First-principles data

Ge-doped tetragonal Hf0.5Zr0.5O2 (P42/nmc) with 6.25% of the cation sites substituted (stress-free, one quasi-random Hf15Zr15Ge2O64 cell) was studied in HSE06 on r²SCAN+rVV10 geometries (remark: not checked against measurements), where its calculated energy band gap (counting any defect levels) equals 5.94 eV.
Within rev-vdW-DF2, CCHCCCH(C)O on the (10-15) surface of ruthenium is found to have a minimum adsorbate–surface C–Ru distance of 1.97 Å, a minimum adsorbate–surface O–Ru distance of 2.09 Å, a longest C–C bond in the adsorbed species of 1.55 Å, a maximum C-H bond length within the adsorbate of 1.13 Å and an intramolecular C–O bond length of the adsorbed species of 1.46 Å.
acetic acid adsorbed on hydroxylated bixbyite In2O3(111), with 3.4 bridging OH per nm² (coverage 0.56 per nm², intact) was studied in r²SCAN+rVV10 (remark: at best metastable, as a reacted form is lower in r2SCAN+rVV10), where its shortest O-In bond length between adsorbate and surface equals 2.12 Å, its shortest C-O bond length between adsorbate and surface equals 1.46 Å, its shortest hydrogen-to-acceptor distance, O-H···O, with the H from the adsorbate equals 1.97 Å, its largest change in C–O bond distance upon adsorption equals 0.134 Å, its largest change in C-C bond length on adsorption equals 0.023 Å and its largest change in O–H bond distance upon adsorption equals 0.014 Å.
Within r²SCAN+rVV10, an unsupported c-HfO2(111) film (P-43m, 5 cation layers) (at -6% biaxial strain, bare, held to its symmetry) (remark: not checked against measurements) is found to have a bulk energy difference ΔE (equally strained parent crystal minus unstrained monoclinic P21/c) of 318.5 meV per cation.
The etch step (*Si)3SiCl + HF(g) → (*Si)3SiF + HCl(g) (HF replacing Cl) on (111)-oriented silicon in which every top surface atom carries one Cl atom (1.15 nm² cell) was studied in transition-state theory on HSE06-D3(BJ)//r²SCAN+rVV10 (remark: r2SCAN+rVV10 missed its lab check on barriers; a higher saddle may lie on the way), where its log10(r/s⁻¹) for barrier crossing per vacant site from the gas at 1 Torr and 25 °C equals -21.1, its log10(r/s⁻¹) for barrier crossing per vacant site from the gas at 1 Torr and 250 °C equals -10.9, its log10(r/s⁻¹) for barrier crossing per vacant site from the gas at 1 Torr and 600 °C equals -5.3 and its log10 of the rate constant in s⁻¹ for passage from the adsorbed state through the TS at 25 °C equals -14.6.
An O atom (of a hydroxyl; neighbours In at 2.14 Å (which has 5 O), In at 2.31 Å (6 O), In at 2.38 Å (6 O); H at 0.977 Å; 0.98 Å from the defect) at an O vacancy holding two H (charge +2; as one H on metal and a hydroxyl; the missing O was bonded to 2 In, 1 Ga and 1 Zn; nearest metals Ga at 1.8 Å, In at 2.2 Å, Zn at 2.5 Å, In at 2.5 Å and In at 3.6 Å) in amorphous In-Ga-Zn oxide (In:Ga:Zn = 2:3:1) was studied in DFT-r2SCAN (remark: not checked against measurements; a learned potential made the glass; without the cell's charged background, about 0.2 eV higher per unit of positive charge; with the core hole its sign may differ), where its initial-state ΔBE(O 1s) vs. the O mean in the defect-free film equals 1.02 eV and its initial-state ΔBE(O 1s) vs. the same atom without the defect equals 1.76 eV.
the N2H4* + Cl* → NH2NH* + HCl* step on the (321) surface of Mo was studied in optB88-vdW//rev-vdW-DF2 (remark: the same calculation in rev-vdW-DF2 missed its lab check; only an estimate, as no saddle converged), where its reaction barrier referenced to the separately adsorbed reactants equals 2.02 eV.
Within HSE06-D3(BJ) on r²SCAN+rVV10 geometries, an antiparallel bilayer of H-WTe2 on H-MoTe2 in AbA CbC stacking (sites lettered from the bottom, anions in capitals, strained to a common lattice) (remark: not checked against measurements) is found to have an electrostatic potential jump from the vacuum below to the vacuum above of 28.6 mV.